Calculated properties

r²SCAN predicts that a Zn atom (bonded to 4 O; 3.76 Å from the defect) at an O vacancy (charge 0; the missing O was bonded to 3 Ga; nearest metals Ga at 1.5 Å, Ga at 1.9 Å, Ga at 2.1 Å, Zn at 3.2 Å and Zn at 3.6 Å) in a-Ga-Zn-O (cation ratio Ga:Zn = 1:1) (remark: such values missed their lab check; a learned potential made the glass; includes a lasting rearrangement of the glass) has a C_Q (e²qQ/h) of ⁶⁷Zn of -21.1 MHz and an asymmetry parameter η of the electric field gradient tensor of 0.13.
LAK on r2SCAN geometries gives a Zn atom (bonded to 3 O and 1 H; to 4 O without the defect; 1.67 Å from the defect) at an O vacancy holding one H (charge +1; as H on metal; the missing O was bonded to 5 Zn; nearest metals Zn at 1.9 Å, Zn at 2.0 Å, Zn at 2.1 Å, Zn at 2.4 Å and Zn at 2.5 Å) in a-In-Zn-O (cation ratio In:Zn = 1:2) (remark: such values missed their lab check; a learned potential made the glass) a C_Q (e²qQ/h) of ⁶⁷Zn of -14.5 MHz.
HSE06 on r2SCAN geometries gives a Zn atom (bonded to 4 O; 2.23 Å from the defect) at an O vacancy with one H 4.2 Å away (charge -1; as H on metal; the missing O was bonded to 2 In, 1 Ga and 1 Zn; the metals nearest to the vacant site are In at 1.6 Å, In at 2.0 Å, Zn at 2.2 Å, Ga at 3.3 Å and Ga at 3.4 Å) in InGaZnO4 with an amorphous structure (remark: such values missed their lab check; a learned potential made the glass; metals trap two of the electrons, and in HSE06 such forms are almost never as stable as charge +1; the sign means little, as η is near 1) a C_Q (e²qQ/h) of ⁶⁷Zn of 30.9 MHz.
r²SCAN gives a Zn atom (bonded to 5 O; 3.69 Å from the defect) at an O vacancy (charge 0; the missing O was bonded to 1 In and 3 Zn; nearest metals In at 1.7 Å, Zn at 1.8 Å, Zn at 2.1 Å, Zn at 2.5 Å and In at 3.3 Å) in a-In-Zn-O (cation ratio In:Zn = 1:3) (remark: such values missed their lab check; a learned potential made the glass; it may ionize in a larger cell) a C_Q (e²qQ/h) of ⁶⁷Zn of 11.5 MHz and an asymmetry parameter η of the electric field gradient tensor of 0.80.
LAK on r2SCAN geometries gives a Zn atom (with a share of the trapped electrons; neighbours O at 1.95, 1.98 and 2.06 Å; nearest metal Ga at 2.31 Å; 2.45 Å from the defect) at interstitial H (charge -1; as a hydroxyl; nearest metals Zn at 2.2 Å, Zn at 2.5 Å, Ga at 2.5 Å, Ga at 2.7 Å and Ga at 2.7 Å) in a-Ga-Zn-O (cation ratio Ga:Zn = 2:1) (remark: such values missed their lab check; a learned potential made the glass; the structure isn't a minimum in HSE06; metals trap two of the electrons; includes a lasting rearrangement of the glass; the sign means little, as η is near 1) a C_Q (e²qQ/h) of ⁶⁷Zn of -20.5 MHz and an asymmetry parameter η of the electric field gradient tensor of 0.97.
HSE06 on r2SCAN geometries predicts that a Zn atom (bonded to 4 O; 3.21 Å from the defect) at an O vacancy (charge 0; the missing O was bonded to 4 Zn; nearest metals Zn at 1.7 Å, Zn at 1.8 Å, Zn at 1.9 Å, Zn at 2.1 Å and Zn at 3.2 Å) in a-In-Zn-O (cation ratio In:Zn = 1:5) (remark: such values missed their lab check; a learned potential made the glass; it may ionize in a larger cell) has a C_Q (e²qQ/h) of ⁶⁷Zn of -14.1 MHz.
LAK on r2SCAN geometries predicts that a Zn atom (bonded to 4 O; 2.53 Å from the defect) at interstitial H (charge +1; as a hydroxyl; nearest metals Zn at 2.5 Å, In at 2.7 Å, Zn at 2.7 Å, In at 2.8 Å and In at 3.5 Å) in In-Ga-Zn oxide (amorphous, 2:1:2 metal atomic ratio) (remark: such values missed their lab check; a learned potential made the glass; includes a lasting rearrangement of the glass; the sign means little, as η is near 1) has a C_Q (e²qQ/h) of ⁶⁷Zn of -6.6 MHz.
r²SCAN gives a Zn atom (neighbours O at 1.92, 2.09 and 2.13 Å; H at 1.54 Å; nearest metal Zn at 3.04 Å; 1.54 Å from the defect) at an O vacancy with one H 3.6 Å away (charge -1; as H on metal; the missing O was bonded to 1 In, 2 Ga and 1 Zn; the metals nearest to the vacant site are Ga at 1.3 Å, In at 1.7 Å, Zn at 2.7 Å, Ga at 3.1 Å and Zn at 3.3 Å) in In-Ga-Zn oxide (amorphous, 2:1:3 metal atomic ratio) (remark: such values missed their lab check; a learned potential made the glass; metals trap two of the electrons, and in HSE06 such forms are almost never as stable as charge +1) a C_Q (e²qQ/h) of ⁶⁷Zn of -37.9 MHz and an asymmetry parameter η of the electric field gradient tensor of 0.31.
HSE06 on r2SCAN geometries predicts that a Zn atom (bonded to 4 O; 3.36 Å from the defect) at an O vacancy (charge +2; the missing O was bonded to 1 Ga and 3 Zn; nearest metals Zn at 2.1 Å, Ga at 2.3 Å, Zn at 2.5 Å, Zn at 2.7 Å and Zn at 2.9 Å) in amorphous Ga-Zn oxide (Ga:Zn = 1:2) (remark: such values missed their lab check; a learned potential made the glass; includes a lasting rearrangement of the glass) has a C_Q (e²qQ/h) of ⁶⁷Zn of -21.9 MHz.
LAK on r2SCAN geometries predicts that a Zn atom (bonded to 4 O; 3.83 Å from the defect) at interstitial H (charge -1; as a hydroxyl; nearest metals Ga at 2.4 Å, Zn at 2.6 Å, Zn at 2.7 Å, Zn at 2.8 Å and Zn at 2.8 Å) in a-Ga-Zn-O (cation ratio Ga:Zn = 1:5) (remark: such values missed their lab check; a learned potential made the glass; metals trap two of the electrons, and in HSE06 such forms are almost never as stable as charge +1; includes a lasting rearrangement of the glass) has a C_Q (e²qQ/h) of ⁶⁷Zn of 18.3 MHz.
LAK on r2SCAN geometries gives a Zn atom (bonded to 4 O; 2.38 Å from the defect) at interstitial H (charge -1; as a hydroxyl; nearest metals Zn at 2.4 Å, Zn at 2.4 Å, In at 2.6 Å, In at 2.7 Å and Ga at 3.1 Å) in In-Ga-Zn oxide (amorphous, 5:1:6 metal atomic ratio) (remark: such values missed their lab check; a learned potential made the glass; it may ionize in a larger cell; metals trap two of the electrons, and in HSE06 such forms are almost never as stable as charge +1) a C_Q (e²qQ/h) of ⁶⁷Zn of 19.4 MHz.
HSE06 on r2SCAN geometries gives a Zn atom (with a share of the trapped electrons; neighbours O at 1.98, 2.04 and 2.07 Å; nearest metal Zn at 2.60 Å; 1.57 Å from the defect) at an O vacancy (charge 0; the missing O was bonded to 4 Zn; nearest metals Zn at 1.6 Å, Zn at 1.9 Å, Zn at 1.9 Å, Zn at 3.0 Å and In at 3.6 Å) in In-Ga-Zn oxide (amorphous, 1:1:4 metal atomic ratio) (remark: such values missed their lab check; a learned potential made the glass) a C_Q (e²qQ/h) of ⁶⁷Zn of 14.8 MHz and an asymmetry parameter η of the electric field gradient tensor of 0.88.
r²SCAN predicts that a Zn atom (bonded to 5 O; 3.56 Å from the defect) at an O vacancy with one H 4.2 Å away (charge +1; as H on metal; the missing O was bonded to 3 In and 1 Zn; the metals nearest to the vacant site are In at 2.0 Å, In at 2.3 Å, In at 2.5 Å, Zn at 2.6 Å and Zn at 2.6 Å) in a-In-Zn-O (cation ratio In:Zn = 1:1) (remark: such values missed their lab check; a learned potential made the glass; the sign means little, as η is near 1) has a C_Q (e²qQ/h) of ⁶⁷Zn of -10.7 MHz and an asymmetry parameter η of the electric field gradient tensor of 0.96.
r²SCAN gives a Zn atom (bonded to 4 O at 1.92 to 2.05 Å) in In-Ga-Zn oxide (amorphous, 1:3:6 metal atomic ratio) (defect-free, quenched sample 5) (remark: such values missed their lab check; a learned potential made the glass) a C_Q (e²qQ/h) of ⁶⁷Zn of 27.9 MHz and an asymmetry parameter η of the electric field gradient tensor of 0.22.
LAK on r2SCAN geometries predicts that a Zn atom (bonded to 3 O and 1 H; to 4 O without the defect; 1.78 Å from the defect) at an O vacancy holding one H (charge +1; as H on metal; the missing O was bonded to 1 In, 1 Ga and 1 Zn; nearest metals Zn at 2.0 Å, Ga at 2.0 Å, In at 2.9 Å, Ga at 3.1 Å and Ga at 3.2 Å) in In-Ga-Zn oxide (amorphous, 1:2:1 metal atomic ratio) (remark: such values missed their lab check; a learned potential made the glass) has a C_Q (e²qQ/h) of ⁶⁷Zn of 16.7 MHz.
r²SCAN predicts that a Zn atom (bonded to 4 O at 1.90 to 2.11 Å) in amorphous In-Ga-Zn oxide (In:Ga:Zn = 1:1:2) (defect-free, quenched sample 7) (remark: such values missed their lab check; a learned potential made the glass) has a C_Q (e²qQ/h) of ⁶⁷Zn of 27.9 MHz and an asymmetry parameter η of the electric field gradient tensor of 0.04.
r²SCAN gives a Zn atom (bonded to 4 O; 3.87 Å from the defect) at an O vacancy (charge +2; the missing O was bonded to 1 In, 1 Ga and 1 Zn; nearest metals Ga at 1.8 Å, Zn at 2.1 Å, In at 2.4 Å, Zn at 3.3 Å and In at 3.4 Å) in amorphous In-Ga-Zn oxide (In:Ga:Zn = 5:1:3) (remark: such values missed their lab check; a learned potential made the glass) a C_Q (e²qQ/h) of ⁶⁷Zn of -18.2 MHz and an asymmetry parameter η of the electric field gradient tensor of 0.80.
LAK on r2SCAN geometries gives a Zn atom (bonded to 4 O; to 5 O without the defect; 2.27 Å from the defect) at an O vacancy (charge 0; the missing O was bonded to 2 Ga and 1 Zn; nearest metals Ga at 1.4 Å, Ga at 1.6 Å, Zn at 2.3 Å, Ga at 2.8 Å and Ga at 3.2 Å) in a-Ga-Zn-O (cation ratio Ga:Zn = 5:1) (remark: such values missed their lab check; a learned potential made the glass) a C_Q (e²qQ/h) of ⁶⁷Zn of 24.6 MHz.
LAK on r2SCAN geometries gives a Zn atom (bonded to 4 O; 2.57 Å from the defect) at interstitial H (charge -1; as a hydroxyl; nearest metals Zn at 2.6 Å, In at 2.6 Å, In at 2.7 Å, In at 2.8 Å and In at 2.8 Å) in a-In-Zn-O (cation ratio In:Zn = 5:1) (remark: such values missed their lab check; a learned potential made the glass; it may ionize in a larger cell; metals trap two of the electrons, and in HSE06 such forms are almost never as stable as charge +1; includes a lasting rearrangement of the glass; the sign means little, as η is near 1) a C_Q (e²qQ/h) of ⁶⁷Zn of -24.7 MHz.
LAK on r2SCAN geometries predicts that a Zn atom (bonded to 5 O; 3.79 Å from the defect) at an O vacancy holding one H (charge +1; as H on metal; the missing O was bonded to 3 In and 1 Ga; nearest metals Ga at 1.9 Å, In at 2.2 Å, In at 2.3 Å, In at 2.7 Å and Zn at 3.0 Å) in In-Ga-Zn oxide (amorphous, 3:1:2 metal atomic ratio) (remark: such values missed their lab check; a learned potential made the glass; the sign means little, as η is near 1) has a C_Q (e²qQ/h) of ⁶⁷Zn of -15.1 MHz.
HSE06 on r2SCAN geometries predicts that a Zn atom (bonded to 4 O; to 5 O without the defect; 2.31 Å from the defect) at an O vacancy (charge +2; the missing O was bonded to 4 In and 1 Zn; nearest metals Zn at 2.3 Å, In at 2.4 Å, In at 2.4 Å, In at 2.5 Å and In at 2.8 Å) in a-In-Zn-O (cation ratio In:Zn = 2:1) (remark: such values missed their lab check; a learned potential made the glass; includes a lasting rearrangement of the glass) has a C_Q (e²qQ/h) of ⁶⁷Zn of -10.5 MHz.
HSE06 on r2SCAN geometries gives a Zn atom (bonded to 4 O at 1.93 to 2.06 Å) in In-Ga-Zn oxide (amorphous, 2:3:1 metal atomic ratio) (defect-free, quenched sample 8) (remark: such values missed their lab check; a learned potential made the glass) a C_Q (e²qQ/h) of ⁶⁷Zn of 19.5 MHz.
r²SCAN gives a Zn atom (neighbours O at 1.91, 1.99 and 2.00 Å; H at 1.62 Å; nearest metal In at 3.01 Å; 1.62 Å from the defect) at an O vacancy with one H 3.9 Å away (charge -1; as H on metal; the missing O was bonded to 2 In and 1 Zn; the metals nearest to the vacant site are Ga at 1.1 Å, Zn at 1.8 Å, Zn at 2.0 Å, In at 3.3 Å and Zn at 3.4 Å) in In-Ga-Zn oxide (amorphous, 3:1:1 metal atomic ratio) (remark: such values missed their lab check; a learned potential made the glass; it may ionize in a larger cell; metals trap two of the electrons, and in HSE06 such forms are almost never as stable as charge +1) a C_Q (e²qQ/h) of ⁶⁷Zn of 15.6 MHz and an asymmetry parameter η of the electric field gradient tensor of 0.47.
HSE06 on r2SCAN geometries gives a Zn atom (bonded to 4 O; 3.98 Å from the defect) at an O vacancy with one H 2.9 Å away (charge -1; as H on metal; the missing O was bonded to 2 In, 1 Ga and 1 Zn; the metals nearest to the vacant site are Ga at 1.6 Å, In at 1.9 Å, Zn at 2.3 Å, In at 2.3 Å and Zn at 3.0 Å) in amorphous In-Ga-Zn oxide (In:Ga:Zn = 2:1:1) (remark: such values missed their lab check; a learned potential made the glass; it may ionize in a larger cell; metals trap two of the electrons, and in HSE06 such forms are almost never as stable as charge +1; the sign means little, as η is near 1) a C_Q (e²qQ/h) of ⁶⁷Zn of -12.9 MHz.